We ran RPBE//rev-vdW-DF2 on the reaction SiIOCH(CH2N(CH3)2)(CH3)* → SiOCH(CH2N(CH3)2)(CH3)* + I* on Ni/Si-terminated NiSi(010) (axes b < a < c) (remark: not checked against measurements) and found that its ΔE_r (each adsorbed species calculated separately) is -0.34 eV.
When a Ga atom (bonded to 5 O; 2.74 Å from the defect) at interstitial H (charge +1; as a hydroxyl; nearest metals In at 2.5 Å, In at 2.7 Å, Ga at 2.7 Å, In at 2.7 Å and In at 2.9 Å) in amorphous ternary oxide containing indium and gallium in a mole ratio of 2 to 1 is calculated with LAK on r2SCAN geometries (remark: such values missed their lab check; a learned potential made the glass), the C_Q(⁷¹Ga) is -11.4 MHz.
When an O atom (neighbours Ga at 1.96 Å (which has 5 O), Ga at 1.98 Å (5 O), In at 2.23 Å (5 O), In at 2.29 Å (5 O); 3.21 Å from the defect) at interstitial H (charge -1; as H on metal; nearest metals Ga at 1.8 Å, In at 2.1 Å, In at 2.4 Å, In at 3.3 Å and Ga at 3.5 Å) in amorphous In-Ga oxide (In:Ga = 1:2) is calculated with DFT-r2SCAN (remark: not checked against measurements; a learned potential made the glass; usually not the lowest form at this charge; includes a lasting rearrangement of the glass; without the cell's charged background, about 0.2 eV higher per unit of positive charge; with the core hole its sign may differ), the initial-state O 1s core-level shift (CLS) from the mean O binding energy in the defect-free film is -0.41 eV and the initial-state ΔBE(O 1s) vs. the same atom without the defect is -0.56 eV.
When the reaction Sn(acnac)* + F* + Hacnac(g) → Sn(acnac)2* + HF(g) (acnac = 4-iminopent-2-en-2-olate) at a top Sn atom (originally bonded to 6 F) on (001) surface of SnF4 (1.65 nm² cell) is calculated with r2SCAN+rVV10 (remark: not checked against measurements), the energy change on ligand uptake is -0.17 eV.
We ran RPBE//r2SCAN+rVV10 on the reaction Cl* + H* → HCl(g) (recombinative desorption) at the two atoms of one dimer (Si-Cl and Si-H) on otherwise clean 2×1-reconstructed Si0.5Ge0.5(001) (2.46 nm² cell) (remark: r2SCAN+rVV10 missed its lab check on barriers; a lower path may exist; one random arrangement of the alloy; the saddle may be that of another motion) and found that its barrier height is 2.49 eV, its ΔE‡_rev (adsorbed products) is -0.07 eV and its overall activation energy, largest rise from any state to a later one, with desorption included is 2.57 eV.
We ran DFT-r2SCAN on an O atom (bonded to 1 In, 1 Ga and 1 Zn at 1.82 to 2.07 Å) in amorphous phase of In-Ga-Zn-O with 1:1:4 cation stoichiometry (defect-free, quenched sample 5) (remark: such values missed their lab check; a learned potential made the glass) and found that its ¹⁷O C_Q is 4.90 MHz and its η (EFG) is 0.51.
We ran DFT-HSE06 on Ga-site vanadium in β-gallium oxide (on the Ga site with 6 O neighbours at a mean 2.00 Å, net spin 0 μB at charge +2 and 1 μB at charge +1, in a metastable form at charge +2) (remark: the host also self-traps holes; such barriers missed their lab check, and real ones can be far lower) and found that its classical barrier to hole trapping by the defect in charge state +1, from configuration-coordinate curves is 0.00 eV and its Marcus barrier for hole capture in charge state +1 is 0.00 eV.
We ran ωB97M-V/SMD//B3LYP-D4 on the third transition state in the aqueous oxidation of the Ge-Ge bond of GeH(OH)2-GeH3 (a cluster model of germanium) by H2O2 with HF (3 further explicit waters, etchant at 1 mol/L, its parts already together, multistep oxidation; at this point: Ge-O forms, Ge-Ge breaks, O-O breaks and 2 H transfers) and found that its WBI(Ge–Ge_leaving) is 0.65, its net atomic charge of the germanium centre from intrinsic atomic orbitals is 1.19 e and its q_IAO(leaving Ge) is 0.24 e.
We ran DD-PBE0 on HSE06 geometries on Cd on Al's site in wurtzite AlN (space group P63mc) (charge +1, spin 1, about C1 symmetry, nucleus: Al with 4 N at 1.88 to 1.89 Å, 3.81 Å from the atom with the most spin) and found that its ²⁷Al quadrupolar coupling constant is -2.93 MHz and its integrated spin magnetization in the atom's Voronoi volume is 0.002 electrons.
We ran RPBE on r2SCAN+rVV10 geometries on a short-circuited W(110)/ZrO2(001)/W(110) capacitor with a polar Pca2_1 film (8 cation planes thick, bcc W strained to fit the film, abrupt single-domain model, polarization counted from cubic fluorite, with 1/2 F added for each outermost cation at its top interface) (remark: not checked against measurements; such voltages were far off in lab checks, mostly with the wrong sign) and found that its (φ_n^top − φ_n^bottom)/e at zero displacement field is -0.18 V.
When the complex formed by Al-site Ga and Cu in an interstitial position in alpha-alumina (space group #167) (charge 0, spin 1/2, about C3 symmetry, nucleus: Ga with 3 O at 1.91 to 1.92 Å and 1 Cu at 2.10 Å, part of the defect and with the most spin) is calculated with PBEsol on HSE06 geometries (remark: this charge is never the stable one), the C_Q(⁶⁹Ga) is -46.9 MHz and the integrated spin magnetization in the atom's Voronoi volume is 0.286 electrons.
We ran r2SCAN with half a core hole on an O atom (neighbours Zn at 1.92 Å (which has 4 O), Zn at 2.06 Å (4 O), In at 2.13 Å (5 O), In at 2.37 Å (6 O); 2.03 Å from the defect) at an O vacancy (charge +2; the missing O was bonded to 1 In and 3 Zn; nearest metals Zn at 2.2 Å, In at 2.2 Å, Zn at 2.3 Å, Zn at 2.3 Å and In at 2.8 Å) in amorphous phase of In-Ga-Zn-O with 5:1:3 cation stoichiometry (remark: such values missed their lab check; a learned potential made the glass) and found that its change in oxygen K-edge X-ray absorption onset energy from that of the same atom without the defect is 0.43 eV and its shift in the center of gravity of the O K-edge absorption relative to the same atom without the defect is 0.35 eV.
When the band of the C-H stretch of CH bonded to two C and Ru (5 modes per cell) at the reacting site after the step RuCp2 → Ru(C5H5)* + C5H5* on W(110) (clean) (1.1 nm² cell) is calculated with DFT-PBEsol (remark: the product may have lower forms), the average interatomic distance in the bonds that stretch is 1.091 angstrom.
When polar orthorhombic (Pca21) Hf0.5Zr0.5O2 with La on 6.25% of the cation sites and P on 6.25% of the cation sites (stress-free, one quasi-random Hf14Zr14La2P2O64 cell, lowest unconstrained path found for polarization reversal in 32 formula units) is calculated with DFT-r2SCAN (remark: not checked against measurements; the polar phase is strongly distorted; a more distorted form of the stress-free polar phase is lower; the path passes a structure below both polar states; its saddle is one of uniform reversal), the polarization switching barrier is 4.9 meV per formula unit.
When the reaction MoCl5* → MoCl4* + Cl* on Si-terminated tetragonal MoSi2(112) precovered with 5.6 I per nm² (1.24 nm² cell) is calculated with r2SCAN+rVV10//rev-vdW-DF2 (remark: this method puts whole depositions too far uphill; the surface itself rearranges; the layer rearranges into a higher form than its reference, and a lower one may exist; the search may have missed a lower arrangement of the layer), the ΔE_r (each adsorbed species calculated separately) is -0.10 eV.
We ran DFT-r2SCAN on an Al vacancy near the interface of Al2O3 on Al0.25Ga0.75N(0001) (4.1 Å into the Al0.25Ga0.75N from interface 2, the N face, (000-1), of Al0.25Ga0.75N against Al2O3, at a site bonded to 4 N) (remark: one site in one model; the same calculation in HSE06 missed its lab check) and found that its 0/-1 CTL relative to the Al0.25Ga0.75N VBM is 1.04 eV, its -1/-2 CTL relative to the Al0.25Ga0.75N VBM is 1.51 eV and its -2/-3 CTL relative to the Al0.25Ga0.75N VBM is 1.94 eV.
When Hf-site Ce in ordered Hf0.5Zr0.5O2 (space group #4) (an ordered alloy) is calculated with DD-RSH-CAM (remark: this charge state isn't settled), the distance between Ce and its nearest neighbor O in the -1 charge state is 2.20 angstrom, the magnitude of the Ce displacement from its lattice site for defect charge -1 is 0.13 angstrom, the distance between Ce and its nearest neighbor O in the -3 charge state is 2.25 angstrom and the magnitude of the Ce displacement from its lattice site for defect charge -3 is 0.25 angstrom.
We ran HSE06 on r2SCAN geometries on an In atom (bonded to 6 O at 2.11 to 2.45 Å) in amorphous ternary oxide containing indium and zinc in a mole ratio of 5 to 1 (defect-free, quenched sample 4) (remark: such values missed their lab check, which had only other elements; a learned potential made the glass) and found that its nuclear quadrupole interaction constant C_Q(¹¹⁵In) is 160 MHz.
We ran PW6B95-D3(BJ)//ωB97X-D3(BJ) on the product complex of the gas-phase ligand exchange Sb(N(CH3)2)3 + Zn(C2H5)2 → Sb(N(CH3)2)2(C2H5) + Zn(N(CH3)2)(C2H5) (singlet) (remark: not checked against measurements) and found that its ΔH_298 with respect to the isolated reactants is -85.2 kJ mol⁻¹.
When Mg and Mo co-doped wurtzite GaN (6.25% and 2.08% of cation sites, respectively) (stress-free, one quasi-random Ga44Mg3MoN48 cell, uniform polarization reversal through the layered hexagonal structure) is calculated with DFT-PBEsol (remark: not checked against measurements), the polarization switching barrier is 391.2 meV per formula unit, the energy of the switched state relative to the initial state, with the dopant sites unchanged is -3.2 meV per formula unit and the switched charge density along c divided by two (P_s) is 132.1 μC/cm2.
When the aqueous oxidation of the Cd-Se bond of Cd(OH)(H2O)2-SeH (a cluster model of CdSe) by H2O2 (3 further explicit waters, etchant at 1 mol/L, multistep oxidation) is calculated with ωB97M-V/SMD//B3LYP-D4 (remark: this method missed its lab check; probably too high, as this functional overestimates saddles with a long O-O bond; includes the metal's uptake of water; the metal may hold too few waters), the free energy of the second transition state (formation of the Se-O bond, cleavage of the Cd-Se and O-O bonds and hydrogen transfer) with respect to the isolated reactants at 25 °C is 109.1 kJ mol⁻¹.
We ran RPBE on a substitutional tantalum impurity at the Σ5 (310)[001] symmetric tilt grain boundary in face-centered cubic copper (one Ta atom per 0.20 nm² of boundary, pulled along its normal at 0 K with the lateral lattice held, 40-site bicrystal 3.6 Å across at its narrowest with boundaries 12 Å apart) (remark: not checked against measurements) and found that its change in peak tensile stress relative to the pristine grain boundary is 32.3 %.
When Si-site Al in 3C-silicon carbide (space group #216) (net spin 1 μB at charge 0 and 0 μB at charge -1) is calculated with HISS + one-dimensional multiphonon theory with HSE06 coupling (remark: from an extrapolated curve; near or past the s-wave limit, so it only shows fast capture; such values missed their lab check badly, and real capture can be far faster), the σ_p(T = 300 K) for direct multiphonon capture of a hole at a defect of charge -1 is 1.2e-12 cm².
We ran r2SCAN+rVV10 on a single Na adatom on the Al(100) surface and found that its shortest distance to an Al atom at the transition state of the lowest-barrier hop is 2.99 angstrom, its height h at the TS of the most favorable hop, above the top atom of the clean surface is 2.51 angstrom and its magnitude of the adatom's Hirshfeld spin moment at the transition state of the lowest-barrier hop is 0.00 Bohr magnetons.